DFT results

Within r2SCAN+rVV10, Sr₃CaIr (C2/c) is found to have a computed band gap with spin-orbit coupling of 0.00 eV.
Within r2SCAN, LaGa (P2₁2₁2₁) is found to have a mean Bader basin volume (La) of 26.0 Å³ and a mean Bader basin volume (Ga) of 27.4 Å³.
Within r2SCAN, Ba₃YPtRuO₉ (C2/m) is found to have a volume of 14.8 Å³/atom.
Li₃LaI₆ (C2) was studied in r2SCAN shifted to the HSE06 gap+SOC, where its refractive index at 589 nm (perpendicular to the ab plane) equals 2.08, its refractive index at 589 nm (along a) equals 2.10 and its refractive index at 589 nm (along b) equals 2.11.
Within r2SCAN, Rh₂CoSn (I4/mmm) is found to have an absorption of a small sphere in water (400 to 700 nm) of 12 μm²/μm³ and an absorption of a small sphere in water (700 to 1350 nm) of 5.5 μm²/μm³.
Within r2SCAN, In₂SnTeO₈ (Cmmm) is found to have an elastic constant (C11) of 439 GPa, an elastic constant (C12) of 29.2 GPa, an elastic constant (C13) of 158 GPa, an elastic constant (C22) of 271 GPa, an elastic constant (C23) of 112 GPa and an elastic constant (C33) of 389 GPa.
C₁₅H₁₀Br₄N₂ (P1̄) was studied in r2SCAN+rVV10, where its energy of formation equals 0.09 eV/atom.
Ta4NbMn5 (P4/mmm) was studied in r2SCAN, where its states at the Fermi level per eV per atom of its element (Ta 5d) equals 0.13, its states at the Fermi level per eV per atom of its element (Nb 4d) equals 0.16 and its states at the Fermi level per eV per atom of its element (Mn 3d) equals 0.22.
Within r2SCAN+rVV10, C₃₂H₃₂ClN₄O₄Ru₂ (I4̄) is found to have a bulk modulus of 16 GPa.
Within r2SCAN, LiGdW2O8 (P2/c) is found to have a mean Bader basin volume (Li) of 3.4 Å³, a mean Bader basin volume (Gd) of 14.4 Å³, a mean Bader basin volume (W) of 9.1 Å³ and a mean Bader basin volume (O) of 14.0 Å³.
Within HSE06, CaCoF5 (C2/c) is found to have a computed least direct gap of 4.37 eV.
Sr₂YPt₄Ge₃ (P4̄m2) was studied in r2SCAN, where its computed band gap with spin-orbit coupling equals 0.00 eV.
Nb₂PtS₅ (C2/m) was studied in r2SCAN, where its mean Bader basin volume (Pt) equals 19.1 Å³, its mean Bader basin volume (Nb) equals 12.4 Å³ and its mean Bader basin volume (S) equals 21.8 Å³.
Within r2SCAN+rVV10, Sr₂CeNpAs₄ (P2/m) is found to have an electron mass (along b) of 27 m_e and an electron mass (along c) of 28 m_e.
BaAg₂Zn₂ (P1̄) was studied in r2SCAN, where its volume equals 24.1 Å³/atom.
CrCuAl₂ (P4/mmm) was studied in r2SCAN, where its elastic constant (C11) equals 214 GPa, its elastic constant (C12) equals 10.1 GPa, its elastic constant (C13) equals 92.7 GPa, its elastic constant (C33) equals 140 GPa, its elastic constant (C44) equals 111 GPa and its elastic constant (C66) equals 27.1 GPa.
Within r2SCAN, KPuO2(AsO4) (P-1) is found to have a nearest neighbours (As–O) of 1.68 Å, a nearest neighbours (Pu–O) of 1.75 Å and a nearest neighbours (K–O) of 2.66 Å.
Within r2SCAN, KSmF₄ (Pnma) is found to have a mean Bader charge (K) of 0.89 e, a mean Bader charge (Sm) of 2.39 e and a mean Bader charge (F) of -0.82 e.
Within r2SCAN+rVV10, IrVSe4 (Cm) is found to have an elastic constant (C46) of -16.2 GPa.
SrCrAsO₆ (P312) was studied in r2SCAN+U, where its mean spins with what they induce (Cr) equals 1 μB.
Within r2SCAN, RuCuAl₂ (P4/mmm) is found to have a states at the Fermi level per eV per atom of its element (Ru 4d) of 0.42, a states at the Fermi level per eV per atom of its element (Cu 3d) of 0.14 and a states at the Fermi level per eV per atom of its element (Al 3p) of 0.21.
Within r2SCAN+U, CuFeAtO₆ (P4₂nm) is found to have an electrons per atom (filled shells, Cu 3d) of 8.9, a band centre from the Fermi level (filled shells, Cu 3d) of -5.05 eV, an electrons per atom (filled shells, Fe 3d) of 5.6, a band centre from the Fermi level (filled shells, Fe 3d) of -6.26 eV, an electrons per atom (filled shells, At 6p) of 1.7 and a band centre from the Fermi level (filled shells, At 6p) of -6.40 eV.
Rb₃I₂Br (P3̄m1) was studied in r2SCAN+rVV10, where its electron mass (in the ab plane) equals 0.37 m_e and its electron mass (along c) equals 0.35 m_e.
C₁₆H₁₈ClN₃O (P1̄) was studied in HSE06, where its computed band gap equals 3.25 eV.
Within r2SCAN, Ca₈Sn₂Bi (C2/m) is found to have a states at the Fermi level of 0.33 per eV per atom.
Within r2SCAN+SOC, ScAuGe (F-43m) is found to have a valence split off energy of 0.67 eV, a valence spin splitting of 0.00 meV, a conduction spin splitting of 0.00 meV and a conduction spin splitting coefficient α of 0.15 eV Å.
SrIn2Bi (P4/mmm) was studied in r2SCAN+rVV10, where its absorption of a small sphere in water (400 to 700 nm) equals 15 μm²/μm³ and its absorption of a small sphere in water (700 to 1350 nm) equals 2.8 μm²/μm³.
Within r2SCAN, Fe₂Ni₂Ir (C2/m) is found to have a states at Fermi level with spin-orbit coupling of 0.59 per eV per atom and a cohesive energy with spin-orbit coupling of 5.03 eV/atom.
ZnAuF₆ (R3̄) was studied in r2SCAN, where its mean electron mass equals 4.10 m_e.
Within HSE06, U₃Pt₃Sb₄ (I4̄3d) is found to have a computed least direct gap of 1.22 eV.
Within r2SCAN, ordered Mg₀.₅Zn₀.₅Al (I4̄m2) is found to have a unscreened plasma energy of free electrons of 9.68 eV, a least unscreened plasma energy over polarisations of 9.63 eV, a lowest plasmon of 13.92 eV, a plasmonic quality −ε1/ε2 at 633 nm of 1.1, a sunlight absorbed by an opaque piece of 15 % and a daylight through a 10 nm film of 9 %.
Ti₆CoSe₂ (P6̄2m) was studied in r2SCAN, where its unscreened plasma energy of free electrons equals 2.91 eV, its least unscreened plasma energy over polarisations equals 1.55 eV, its lowest plasmon equals 10.94 eV, its plasmonic quality −ε1/ε2 at 633 nm equals 0.16, its sunlight absorbed by an opaque piece equals 41 % and its daylight through a 10 nm film equals 22 %.